Calculated properties

Formula; Space group; System; Theory; Lattice constant a [Å]; Lattice constant c [Å]; Mean distance from the doped site to its 8 nearest neighbours [Å]; Change in volume per atom [%]
RuCu2Al6; P-3m1; Zn substituting for Cu, 1 in 8; r²SCAN; 4.044; 10.29; 2.582; 0.692